First-principles data

When Cd-doped AlAs (F-43m, 6.25% of Al sites substituted, 1.4×10²¹ cm⁻³) (periodic array of neutral dopants, at the undoped r2SCAN lattice, no spin-orbit coupling) is calculated with r2SCAN meta-GGA (remark: the same calculation in HSE06 missed its lab check; the mass is rough, as the band is strongly mixed), the m*h,opt is 0.601 m₀ and the Drude plasma frequency is 1.77 eV.
We ran LAK on r2SCAN geometries on magnesium-doped GaP (F-43m) with a dopant concentration of 7.7×10²⁰ atoms/cm³ (3.12% of the gallium replaced) (periodic array of neutral dopants, at the undoped r2SCAN lattice, no spin-orbit coupling) (remark: the same calculation in HSE06 missed its lab check) and found that its m*h,opt is 0.515 m₀ and its Drude plasma frequency is 1.44 eV.
When zinc-doped SiGe (F-43m) with a dopant concentration of 7.3×10²⁰ atoms/cm³ (3.12% of the silicon replaced) (ordered alloy, periodic array of neutral dopants, at the undoped r2SCAN lattice, no spin-orbit coupling) is calculated with TASK on r2SCAN geometries (remark: the same calculation in HSE06 missed its lab check; the band is ill-defined at some k-points; the mass is rough, as the band is strongly mixed), the m*h,opt is 0.344 m₀ and the Drude plasma frequency is 2.42 eV.